First-principles data

Within Boltzmann equation in r²SCAN, zinc beryllium telluride (ZnBe3Te4) (R3m, no. 160) is found to have a r2SCAN BTE coherent share of κ_lat at 300 K of 0.51 %, a κL,max/κL,min at 300 K (r2SCAN, BTE) of 1.70, a κ_lat along the lowest-conductivity axis (T = 300 K, BTE, r²SCAN) of 16.30 W m⁻¹ K⁻¹, a ⟨Γ/ω⟩ (phonon BTE, r2SCAN, 300 K) of 0.51 % and a lattice thermal conductivity (κxx + κyy + κzz)/3 at 300 K in r2SCAN of 23.9 W m⁻¹ K⁻¹.
Nd2Pt3Sn5 intermetallic (Cmc21, no. 36) was studied in r²SCAN (remark: 4f moments left out), where its magnetic moment equals 0.0 μB/atom.
Within r²SCAN, the (101) face of YCoSn intermetallic (Pnma, no. 62) is found to have a surface formation energy of 1.1 J/m2.
Within r²SCAN+U, from the elastic constants, popovite (Cu5O2(AsO4)2) is found to have a compressional wave speed in the polycrystal of 5.34 km/s, a shear-wave speed in the polycrystal of 2.90 km/s and a Debye temperature θD calculated from elastic constants of 409 K.
Within r²SCAN, lithium samarium selenide (LiSmSe2) (R-3m, no. 166) is found to have a V/N of 24 Å³ per atom.
Within r²SCAN, the (112) surface of Co5B2P (I4/mcm) is found to have a vacuum work function of 4.3 eV.
antiperovskite Ca3BiN (Pm-3m, no. 221) (temperature: 600, bands: hse06, carriers: electrons, doping: 19) was studied in strained cells' stresses (r²SCAN), where its longitudinal modulus used as AMSET input equals 128 GPa.
Within HSE, lanthanum germanide (La4Ge3) (I-43d, no. 220) is found to have a HSE06 BTE mean free path Λ50 at 50% thermal conductivity accumulation at 300 K of 13.5 nm and a relative weight of the four-phonon channel in the scattering of phonons that carry heat, from HSE06-based Boltzmann transport at 300 K of 8.2 %.
Ca4Cd3Pb intermetallic (I4/mmm, no. 139) was studied in r²SCAN, where its bulk modulus B0 equals 36 GPa.
zirconium silicide (Zr3Si2) (P4/mbm, no. 127) was studied in G0W0@r²SCAN, where its G0W0 band narrowing at the Fermi level (r2SCAN starting point) equals 3 %, its G0W0 occupied bandwidth (r2SCAN starting point) equals 5.21 eV and its G0W0 quasiparticle weight at the Fermi level (r2SCAN starting point) equals 0.71.
Within GGA-PBEsol, ScPdZn (Cmcm) is found to have an electrical resistivity of a square nanowire 8 nm wide at 300 K of 23.0 uOhm cm.
FeIrBr6 (C2) was studied in r²SCAN+U+rVV10, where its shear modulus equals 12 GPa and its Young's modulus of elasticity equals 31 GPa.